{"compound": "MnRbCs2F6", "space_group": "I4/m", "method": "r2SCAN+U", "Bader partial charge averaged over Cs sites [e]": 0.92, "Bader partial charge averaged over Rb sites [e]": 0.90, "Bader partial charge averaged over Mn sites [e]": 2.04, "Bader partial charge averaged over F sites [e]": -0.80}
{"compound": "Zn4ZrHf3", "space_group": "P4/mmm", "method": "DFT (r2SCAN)", "spectral reflectance R(λ) at 450 nm [%]": 56, "spectral reflectance R(λ) at 550 nm [%]": 58, "spectral reflectance R(λ) at 633 nm [%]": 55, "spectral reflectance R(λ) at 650 nm [%]": 55}
{"compound": "Ca2K2Ge2O7", "space_group": "P-31m", "method": "DFT (r2SCAN)", "EFG tensor eigenvalue Vzz for K [×10²¹ V/m²]": -3.36, "EFG asymmetry parameter η at the K site": 0.00, "unsigned quadrupole coupling constant (QCC) of K [MHz]": 4.90, "highest nuclear quadrupole resonance frequency of potassium [MHz]": 2.45, "EFG tensor eigenvalue Vzz for Ca [×10²¹ V/m²]": -0.56, "EFG asymmetry parameter η at the Ca site": 0.00}
{"compound": "KCaBe2B2O6F", "space_group": "P-31c", "method": "r2SCAN + spin-orbit coupling", "valence-band spin-splitting energy [meV]": 0.00, "linear-in-k valence-band spin-splitting parameter [eV Å]": 0.00, "spin-orbit-induced spin splitting in the conduction band [meV]": 0.00, "linear spin-splitting coefficient of the conduction band [eV Å]": 0.00}
{"compound": "MgCeRbTe3", "space_group": "Cmcm", "method": "r2SCAN+rVV10", "average Bader volume per Rb atom [Å3]": 30.3, "average Bader volume per Ce atom [Å3]": 22.8, "average Bader volume per Mg atom [Å3]": 7.2, "average Bader volume per Te atom [Å3]": 54.4}
{"compound": "Ru2CoYC", "space_group": "P4/mmm", "method": "DFT (r2SCAN)", "Bader partial charge averaged over Y sites [e]": 1.63, "Bader partial charge averaged over Co sites [e]": 0.18, "Bader partial charge averaged over Ru sites [e]": -0.33, "Bader partial charge averaged over C sites [e]": -1.15}
{"compound": "C5H5N2NaO4", "space_group": "P-1", "method": "r2SCAN+rVV10", "n(H 1s) per atom summed over filled states": 0.6, "centre of gravity of the occupied H 1s states with respect to the top of the valence band [eV]": -6.57}
{"compound": "PtSmAs", "space_group": "P63/mmc", "method": "DFT (r2SCAN)", "imaginary dielectric function ε2 (interband only) at 3 eV": 11, "imaginary dielectric function ε2 (interband only) at 5 eV": 9.8}
{"compound": "trigonal FePO4", "method": "r2SCAN+U", "mean Fe spin moment together with the spin it induces in its surroundings [μB]": 5}
{"compound": "In8IrYb2", "space_group": "P4/mmm", "method": "DFT (r2SCAN)", "bulk modulus [GPa]": 65}
{"compound": "CoEr3Si3", "space_group": "C2/m", "method": "DFT (r2SCAN)", "cell volume per atom [A^3/atom]": 19}
{"compound": "V2FeSe4", "space_group": "Cm", "method": "DFT (r2SCAN)", "heat of formation [eV atom⁻¹]": -0.8}
{"compound": "IrRhTaMg", "space_group": "F-43m", "method": "DFT (r2SCAN)", "distance between the nearest magnesium and iridium atoms [Å]": 2.71, "distance between the nearest magnesium and rhodium atoms [Å]": 2.71, "distance between the nearest tantalum and rhodium atoms [Å]": 2.71}
{"compound": "YMnInSe3", "space_group": "P21/m", "method": "r2SCAN+rVV10", "average Bader volume per Y atom [Å3]": 15.2, "average Bader volume per Mn atom [Å3]": 13.7, "average Bader volume per In atom [Å3]": 31.6, "average Bader volume per Se atom [Å3]": 34.9}
{"compound": "In2Sc3Y3", "space_group": "Pmmm", "method": "DFT (r2SCAN)", "shear modulus [GPa]": 34.5, "Young modulus [GPa]": 85.7, "transverse contraction ratio": 0.24, "calculated density [g/cc]": 5.02, "bulk modulus [GPa]": 54.9, "AU": 0.19}
{"compound": "Rh5MnTi2", "space_group": "Pbam", "method": "DFT (r2SCAN)", "maximum spin moment within an atomic sphere [μB]": 3.66, "min E(other magnetic orders) − min E(altermagnetic orders) [meV per magnetic atom]": -35}
{"compound": "PtHoF7", "space_group": "P21/c", "method": "DFT (r2SCAN)", "distance between the nearest platinum and fluorine atoms [Å]": 1.93, "distance between the nearest holmium and fluorine atoms [Å]": 2.15}
{"compound": "Mn3Ca5Cl16", "space_group": "Cm", "method": "r2SCAN+U+rVV10", "net magnetization [μB per atom]": 0.2}
{"compound": "CdZnS2", "space_group": "R3m", "method": "DFT (r2SCAN)", "effective mass of conduction electrons within the a–b plane [m₀]": 0.19, "electron effective mass me* along the c direction [m₀]": 0.18}
{"compound": "Ga2Zn8Au", "space_group": "C2/m", "method": "DFT (r2SCAN)", "n(Ga 4p) per atom summed over filled states": 3.2, "occupied Ga 4p band center relative to the Fermi level [eV]": -3.76}
{"compound": "CaLa2NbO6", "space_group": "R-3", "method": "DFT (r2SCAN)", "net magnetization [μB per atom]": 0.1}
{"compound": "Rh2V3Nb3", "space_group": "Pmm2", "method": "DFT (r2SCAN)", "absorption cross section per unit volume of a small sphere in water from 400 to 700 nm [μm²/μm³]": 10, "absorption cross section per unit volume of a small sphere in water from 700 to 1350 nm [μm²/μm³]": 2.6}
{"compound": "Ba2Zn3Ga2", "space_group": "C2/m", "method": "DFT (r2SCAN)", "cell volume per atom [A^3/atom]": 27}
{"compound": "ZnRh3Mg3", "space_group": "Cmmm", "method": "DFT (r2SCAN)", "perceptual lightness L*": 77, "CIELAB a*": 2, "CIELAB b*": 3, "C* value in CIELAB color space": 3}